First-principles data

At the AMSET without the carriers' screening of phonons (r²SCAN's bands fitted to HSE06's, with spin-orbit coupling) level, In₃S₂ [C2/m, no. 12] (temperature: 900, bands: hse06, carriers: holes, doping: 19) shows a mobility of holes at 900 K by AMSET of 4 cm²/(V s), a mobility of holes at 900 K by AMSET along the second-best axis of 3 cm²/(V s), a share of polar phonons in the pure crystal's scattering of holes at 900 K of 83 %, a rate at which polar phonons scatter holes in the pure crystal at 900 K of 425.9 per ps, a mobility with 10¹⁹ holes per cm³ at 900 K by AMSET of 4 cm²/(V s) and a conductivity with 10¹⁹ holes per cm³ at 900 K by AMSET of 6 S/cm.

At the AMSET without the carriers' screening of phonons (r²SCAN's bands fitted to HSE06's, with spin-orbit coupling) level, YGeSbTe4 [Cm] shows a mobility of holes at 900 K by AMSET of 10 cm²/(V s), a peak power factor with holes at 900 K by AMSET of 7.2 μW/(cm K²), a Seebeck coefficient with 10¹⁹ holes per cm³ at 900 K by AMSET of 395 μV/K, a peak figure of merit with holes at 900 K for an assumed lattice of 0.47, a mobility of holes at 900 K by AMSET along the second-best axis of 10 cm²/(V s) and a rate at which polar phonons scatter holes in the pure crystal at 900 K of 230.4 per ps.

According to AMSET without the carriers' screening of phonons (r²SCAN's bands fitted to HSE06's, with spin-orbit coupling), GaTe₆Y₃ [Cmc2₁, no. 36] (temperature: 900, bands: hse06, carriers: holes, doping: 19) has a mobility of holes at 900 K by AMSET of 8 cm²/(V s), a mobility of holes at 900 K by AMSET along the second-best axis of 5 cm²/(V s), a share of polar phonons in the pure crystal's scattering of holes at 900 K of 95 %, a rate at which polar phonons scatter holes in the pure crystal at 900 K of 262.3 per ps, a mobility with 10¹⁹ holes per cm³ at 900 K by AMSET of 7 cm²/(V s) and a conductivity with 10¹⁹ holes per cm³ at 900 K by AMSET of 11 S/cm.

According to AMSET without the carriers' screening of phonons (r²SCAN's bands fitted to HSE06's, with spin-orbit coupling), disilicon carbide [P4₂/ncm, no. 138] (temperature: 900, bands: hse06, carriers: holes, doping: 19) has a mobility of holes at 900 K by AMSET of 137 cm²/(V s), a mobility of holes at 900 K by AMSET along the second-best axis of 131 cm²/(V s), a share of polar phonons in the pure crystal's scattering of holes at 900 K of 94 %, a rate at which polar phonons scatter holes in the pure crystal at 900 K of 27.0 per ps, a mobility with 10¹⁹ holes per cm³ at 900 K by AMSET of 71 cm²/(V s) and a conductivity with 10¹⁹ holes per cm³ at 900 K by AMSET of 113 S/cm.

According to AMSET without the carriers' screening of phonons (r²SCAN's bands fitted to HSE06's, with spin-orbit coupling), As₂Sn [Pbam, no. 55] (temperature: 900, bands: hse06, carriers: holes, doping: 19) has a mobility of holes at 900 K by AMSET of 26 cm²/(V s), a mobility of holes at 900 K by AMSET along the second-best axis of 15 cm²/(V s), a share of polar phonons in the pure crystal's scattering of holes at 900 K of 72 %, a rate at which polar phonons scatter holes in the pure crystal at 900 K of 42.4 per ps, a mobility with 10¹⁹ holes per cm³ at 900 K by AMSET of 20 cm²/(V s) and a conductivity with 10¹⁹ holes per cm³ at 900 K by AMSET of 33 S/cm.

According to AMSET without the carriers' screening of phonons (r²SCAN's bands fitted to HSE06's, with spin-orbit coupling), Ag₂Au₂Se₄Si [C2, no. 5] (temperature: 900, bands: hse06, carriers: holes, doping: 19) has a mobility of holes at 900 K by AMSET of 15 cm²/(V s), a mobility of holes at 900 K by AMSET along the second-best axis of 14 cm²/(V s), a share of polar phonons in the pure crystal's scattering of holes at 900 K of 92 %, a rate at which polar phonons scatter holes in the pure crystal at 900 K of 209.6 per ps, a mobility with 10¹⁹ holes per cm³ at 900 K by AMSET of 14 cm²/(V s) and a conductivity with 10¹⁹ holes per cm³ at 900 K by AMSET of 23 S/cm.

At the AMSET without the carriers' screening of phonons (r²SCAN's bands fitted to HSE06's, with spin-orbit coupling) level, Al₂GeS [I4̄2d, no. 122] shows a mobility of holes at 900 K by AMSET of 7 cm²/(V s), a peak power factor with holes at 900 K by AMSET of 38.1 μW/(cm K²), a Seebeck coefficient with 10¹⁹ holes per cm³ at 900 K by AMSET of 615 μV/K, a peak figure of merit with holes at 900 K for an assumed lattice of 1.75, a mobility of holes at 900 K by AMSET along the second-best axis of 6 cm²/(V s) and a rate at which polar phonons scatter holes in the pure crystal at 900 K of 154.3 per ps.

According to AMSET without the carriers' screening of phonons (r²SCAN's bands fitted to HSE06's, with spin-orbit coupling), GaSbTe [Pnma] (temperature: 900, bands: hse06, carriers: holes, doping: 19) has a mobility of holes at 900 K by AMSET of 19 cm²/(V s), a mobility of holes at 900 K by AMSET along the second-best axis of 19 cm²/(V s), a share of polar phonons in the pure crystal's scattering of holes at 900 K of 69 %, a rate at which polar phonons scatter holes in the pure crystal at 900 K of 74.5 per ps, a mobility with 10¹⁹ holes per cm³ at 900 K by AMSET of 13 cm²/(V s) and a conductivity with 10¹⁹ holes per cm³ at 900 K by AMSET of 20 S/cm.

According to AMSET without the carriers' screening of phonons (r²SCAN's bands fitted to HSE06's, with spin-orbit coupling), BiCu₃La₃Sb₃ [R3c, no. 161] (temperature: 900, bands: hse06, carriers: holes, doping: 19) has a mobility of holes at 900 K by AMSET of 37 cm²/(V s), a mobility of holes at 900 K by AMSET along the second-best axis of 34 cm²/(V s), a share of polar phonons in the pure crystal's scattering of holes at 900 K of 94 %, a rate at which polar phonons scatter holes in the pure crystal at 900 K of 49.5 per ps, a mobility with 10¹⁹ holes per cm³ at 900 K by AMSET of 35 cm²/(V s) and a conductivity with 10¹⁹ holes per cm³ at 900 K by AMSET of 219 S/cm.

At the AMSET without the carriers' screening of phonons (r²SCAN's bands fitted to HSE06's, with spin-orbit coupling) level, Ag₂GeMgTe₄ [I4̄2m, no. 121] (temperature: 900, bands: hse06, carriers: holes, doping: 19) shows a mobility of holes at 900 K by AMSET of 30 cm²/(V s), a mobility of holes at 900 K by AMSET along the second-best axis of 32 cm²/(V s), a share of polar phonons in the pure crystal's scattering of holes at 900 K of 90 %, a rate at which polar phonons scatter holes in the pure crystal at 900 K of 77.3 per ps, a mobility with 10¹⁹ holes per cm³ at 900 K by AMSET of 25 cm²/(V s) and a conductivity with 10¹⁹ holes per cm³ at 900 K by AMSET of 40 S/cm.

According to AMSET without the carriers' screening of phonons (r²SCAN's bands fitted to HSE06's, with spin-orbit coupling), ZrBr2 [P63/mmc] (temperature: 900, bands: hse06, carriers: holes, doping: 19) has a mobility of holes at 900 K by AMSET of 125 cm²/(V s), a mobility of holes at 900 K by AMSET along the second-best axis of 187 cm²/(V s), a share of polar phonons in the pure crystal's scattering of holes at 900 K of 85 %, a rate at which polar phonons scatter holes in the pure crystal at 900 K of 17.1 per ps, a mobility with 10¹⁹ holes per cm³ at 900 K by AMSET of 61 cm²/(V s) and a conductivity with 10¹⁹ holes per cm³ at 900 K by AMSET of 97 S/cm.

According to AMSET without the carriers' screening of phonons (r²SCAN's bands fitted to HSE06's, with spin-orbit coupling), ThCoSb [F-43m] (temperature: 900, bands: hse06, carriers: holes, doping: 19) has a mobility of holes at 900 K by AMSET of 10 cm²/(V s), a mobility of holes at 900 K by AMSET along the second-best axis of 10 cm²/(V s), a share of polar phonons in the pure crystal's scattering of holes at 900 K of 94 %, a rate at which polar phonons scatter holes in the pure crystal at 900 K of 145.1 per ps, a mobility with 10¹⁹ holes per cm³ at 900 K by AMSET of 10 cm²/(V s) and a conductivity with 10¹⁹ holes per cm³ at 900 K by AMSET of 16 S/cm.